DFT results

With vdW-DF2, we obtain for niobium digermanide (space group #139) (ε_biax = +0.75% in the (001) plane) a density of states N(E) averaged over approximately EF ± 0.2 eV of 0.402 states/eV per atom, an avg. Fermi velocity vF of 5.822 10⁵ m/s, an energy relative to the unstrained structure of 1.419 meV per atom and a half-trace of the in-plane stress tensor (compression negative) of 1.657 GPa. With DFT-LDA, we obtain for CaPb2S3 (space group #164) a bulk modulus K of 66 GPa. With v2-sregTM, we obtain for GeMnSe4 (space group #10) (ferromagnetic) a density of states N(E) averaged over approximately EF ± 0.4 eV of 0.339 states/eV per atom, a near-EF spin polarization of -0.92 % and a maximum local spin moment of 2.834 μB. Calculations on F7KTi2 (space group #65) with DFT (PBEsol) yield a bulk modulus K of 91 GPa. With MACE-MPA-0 (machine-learned potential), we obtain for Co3FeNi4 (space group #71) (ε_biax = +0.8% in the (100) plane) a cell volume per atom of 11.1 Å³ per atom. With DFT (PBEsol), we obtain for Al3CoIr8Ti4 (space group #123) (at 8 GPa) a cell volume per atom of 13.5 Å³ per atom. Calculations on AlAsSe (space group #11) with r2SCAN+rVV10 (remark: doubtful: it includes the strain energy of another functional's geometry) yield a ΔEf of -0.61 eV/atom. Calculations on Hg4MgS5 (space group #156) (ordering with P3m1 symmetry, 10% of pairs unlike) with DFT (PBEsol) (remark: doubtful: two programs disagree under PBEsol) yield a ΔEf of -0.42 eV/atom.